First-principles data

We ran HSE06 on r²SCAN+rVV10 geometries on HfO2 + 6.25 at.% La (cation basis), orthorhombic Pbca, antipolar, with 1.56% of O sites empty to balance the dopant charge (coherent with the (111) plane of the polar phase at -1% biaxial strain, in its own most stable orientation, one SQS supercell (Hf30La2O63)) (remark: not checked against measurements) and found that its highest occupied level relative to that of the polar Pca2_1 film, aligned at the anions is -0.02 eV and its conduction band edge relative to that of the polar Pca21 film, with levels aligned at the anions is 0.03 eV.

When monoclinic (P21/c) ZrO2 with Ga on 6.25% of the cation sites and compensating vacancies on 1.56% of the O sites (clamped to the polar phase's (111) plane at +1% biaxial strain, in its own lowest orientation, one quasi-random Zr30Ga2O63 cell) is calculated with HSE06 on r²SCAN+rVV10 geometries (remark: not checked against measurements), the highest occupied level relative to that of the polar Pca2_1 film, aligned at the anions is -0.13 eV and the conduction band edge relative to that of the polar Pca21 film, with levels aligned at the anions is -0.09 eV.

When the antipolar Pbca phase of Hf0.5Zr0.5O2 (coherent with the (101) plane of the polar phase at -2% biaxial strain, in its own most stable orientation, one SQS supercell (Hf16Zr16O64)) is calculated with HSE06 on r²SCAN+rVV10 geometries (remark: not checked against measurements), the highest occupied level relative to that of the polar Pca2_1 film, aligned at the anions is -0.09 eV and the conduction band edge relative to that of the polar Pca21 film, with levels aligned at the anions is -0.16 eV.